| formula | symmetry | case | method | remark | result |
|---|---|---|---|---|---|
| pentatitanium trisilicide | P6₃/mcm, No. 193 | complex of interstitial O and a vacant Ti site, Ti vacancy at the 6g site | LAK + defect scattering theory | not checked against measurements; only the initial slope, as a whole at.% may add far less | residual resistivity in the dilute limit (averaged over directions) 78.5 μΩ cm per at.% |
| Al5W | P6322 | rearranged defect that began as C on W's site | PBEsol + defect scattering theory | not checked against measurements; only the initial slope, as a whole at.% may add far less; a host atom left its site as it relaxed | residual resistivity in the dilute limit (averaged over directions) 91.2 μΩ cm per at.% |
| Ni-Al compound Ni₂Al₃ | P-3m1, No. 164 | complex of interstitial N and a vacant Al site, Al vacancy on the 2d site | RPBE + defect scattering theory | not checked against measurements; only metastable, as the same atoms are lower as a pair | residual resistivity in the dilute limit (averaged over directions) 36.5 μΩ cm per at.% |
| Ni3Si | Pm-3m | interstitial C next to a vacancy of Ni | r²SCAN + defect scattering theory | not checked against measurements; may not be converged with the cell's size | residual resistivity in the dilute limit 53.3 μΩ cm per at.% |
| Al-Li compound Al₃Li | Pm-3m, No. 221 | complex of interstitial O and a vacant Al site | r²SCAN + defect scattering theory | not checked against measurements | residual resistivity in the dilute limit 12.3 μΩ cm per at.% |
| ruthenium monosilicide | Pm-3m, No. 221 | complex of interstitial C and a vacant Ru site | PBEsol + defect scattering theory | not checked against measurements | residual resistivity in the dilute limit 25.3 μΩ cm per at.% |
| PtSi | Pnma | off-center Cl on Pt's site | RPBE + defect scattering theory | not checked against measurements; the crystal distorts easily, so it may depend on the cell; another form may be the real one | residual resistivity in the dilute limit (averaged over directions) 63.1 μΩ cm per at.% |
| Al3Y | P63/mmc | interstitial N next to a vacancy of Y, in a hole beside the vacant site | r²SCAN + defect scattering theory | not checked against measurements | residual resistivity in the dilute limit (averaged over directions) 65.7 μΩ cm per at.%; residual resistivity in the dilute limit (along a) 86.5 μΩ cm per at.%; residual resistivity in the dilute limit (along c) 24.0 μΩ cm per at.% |
| Pt-Al compound Pt₂Al₃ | P-3m1, No. 164 | interstitial N, with one Pt atom displaced off-site | PBEsol + defect scattering theory | not checked against measurements; less reliable, as a host atom has left its site; spin-orbit coupling would change it | residual resistivity in the dilute limit (averaged over directions) 42.6 μΩ cm per at.% |
| zirconium disilicide | Cmcm, No. 63 | added P atom, on a Si site, having kicked out the Si atom | r²SCAN + defect scattering theory | not checked against measurements; a host atom left its site as it relaxed | residual resistivity in the dilute limit (averaged over directions) 63.0 μΩ cm per at.%; residual resistivity in the dilute limit (along a) 35.7 μΩ cm per at.%; residual resistivity in the dilute limit (along b) 127 μΩ cm per at.%; residual resistivity in the dilute limit (along c) 26.7 μΩ cm per at.% |
| titanium disilicide | Cmcm, No. 63 | complex of interstitial N and a vacant Si site, vacancy on the 4c Si site whose nearest neighbor is Si at 2.51 Å, in a hole beside the vacant site | RPBE + defect scattering theory | not checked against measurements | residual resistivity in the dilute limit (averaged over directions) 72.6 μΩ cm per at.% |